DFT results

monoclinic FePSe [P2_1/c] | HSE06 | calculated E_gap: 0.94 eV
rhombohedral RuTlF6(11-20) slab [R-3m], 11.6 Å film | HSE06 | calculated E_gap: 3.03 eV
Mg6Pt2Ag [P-3m1], (10-10) surface, 15.9 Å film | HSE12 | calculated E_gap: 0.00 eV
Tl2CO3 [C2/m], (001) surface, 12.8 Å film | HSE06 | calculated E_gap: 4.22 eV
orthorhombic V2MoGe6 [C222] | HSE12s | calculated E_gap: 0.00 eV
TiNi4 [I4/m], (110) surface, 11.9 Å film | HSE06 | calculated E_gap: 0.00 eV
orthorhombic LiLaSn2(100) slab [Cmcm], 11.3 Å film | r2SCAN+SOC | calculated E_gap: 0.00 eV
trigonal Pt2NiAgAl6(11-20) slab [P3m1], 8.4 Å film | PBEsol | calculated E_gap: 0.00 eV